formula; symmetry; functional; ΔH_f [eV per atom]
PtSmP; No. 187; r2SCAN; -1.52
Cu2YTe3; No. 12; r²SCAN+rVV10; -0.69
Zn2La5O2; No. 46; r²SCAN+rVV10; -1.47
Ag3NSeO3; No. 161; HSE06; -0.03
Y6Bi17NiO36; P1; r2SCAN; -1.84
Tm2RaO4; No. 63; r2SCAN; -3.54
Cd8Hg3AgSe12; No. 1; r²SCANh; -0.58
Sr2ZnN2; I4/mmm; r²SCAN+rVV10; -0.77